DFT results

hexagonal RbScBr₃ (space group P6₃/mmc, No. 194) was studied in r2SCAN+rVV10, where its net magnetic moment equals 0.00 μB per atom.
BaRh4Bi12 (space group Im-3) was studied in a learned potential, at 300 K with vibrations, on a structure that the potential relaxed and DFT didn't, where its volume at 300 K with vibrations by a learned potential equals 27.28 Å³ per atom.
Within DFT-r2SCAN, BaGa2Al2 (space group I4/mmm) is found to have a width of the hyperbolic range of photon energy of 0.00 eV, a chroma C* of 3, a lightness L* of 82, a redness a* of -2, a yellowness b* of -1 and a least plasma energy over polarisations of 2.44 eV.
LaNiGeH (space group P4/nmm) was studied in DFT-r2SCAN, where its phonon-limited resistivity at 300 K along the best direction in r2SCAN equals 37.86 μΩ cm.
K3TlO2 (space group Iba2) was studied in BEEF-vdW, where its volume equals 24.9 Å³ per atom.
Within DFT-r2SCAN, orthorhombic ZrReBe (space group Pnma, No. 62) is found to have a width of the hyperbolic range of photon energy of 0.00 eV, a chroma C* of 4, a lightness L* of 81, a redness a* of -2, a yellowness b* of 3 and a least plasma energy over polarisations of 2.34 eV.
orthorhombic lithium metasilicate (space group Cmc2₁, No. 36) was studied in r2SCAN, averaged at 300 K, where its mean hole mass equals 2.72 mₑ.
Within DFT-PBEsol, tetragonal Rh₂H (space group P4̄m2, No. 115) is found to have a formation energy of 0.08 eV per atom.
triclinic Zr₂Te₄O₁₁Cl₂ (space group P1̄, No. 2) was studied in DD-r2SCANH with spin-orbit coupling, where its theoretical band gap equals 4.93 eV.
tetragonal RbNaTe (space group P4/nmm, No. 129) was studied in evGW0 from r2SCAN, where its least direct gap by evGW0 equals 4.07 eV.
Within full matrix elements in PBEsol, on HSE06's bands, BeNH (space group P4/nmm) (carriers: electrons) is found to have an electron mobility from full matrix elements of 600 cm²/(V s).
hexagonal GaHfTa₂N₂ (space group P6₃/mmc, No. 194) was studied in DFT-r2SCAN, where its share of sunlight that a flat surface absorbs equals 42 %, its plasmonic quality −ε1/ε2 at 633 nm equals 0.00, its reflectance at 633 nm equals 57 % and its transmittance of daylight through a film 10 nm thick equals 16 %.